| Compound | Space group | System | Functional | Remark | Isotropic component of the ⁹¹Zr hyperfine tensor [MHz] |
|---|---|---|---|---|---|
| baddeleyite (ZrO2) | - | Al substituting for Zr neighboring Ta substituting for Zr, charge +1, spin 1/2, about C1 symmetry, nucleus: Zr with 7 O at 2.04 to 2.36 Å, 2.36 Å from the atom with the most spin | PBEsol on HSE06 geometries | a lower, rearranged state exists; the isotropic part is numerically unsure by about 3 MHz; the isotropic part lacks core polarization | 6.61 |
| ZrHfO4 | #7 | Mg substituting for Hf neighboring Y substituting for Hf, polar orthorhombic phase, Hf and Zr in alternate (001) planes, charge 0, spin 1/2, about C1 symmetry, nucleus: Zr with 7 O at 2.06 to 2.27 Å, 2.1 Å from the atom with the most spin | r2SCAN on HSE06 geometries | a lower, rearranged state exists; the isotropic part is numerically unsure by about 3 MHz; the isotropic part lacks core polarization; in a test radical the isotropic part was over 25% off the all-electron value | 8.55 |